Simulation summary

[r2SCAN+rVV10] C12H15ClN4O7 (space group P-1): formation enthalpy = -0.48 eV/atom
[r²SCAN] TiFe₄Al₈ intermetallic (space group No. 139): formation enthalpy = -0.32 eV/atom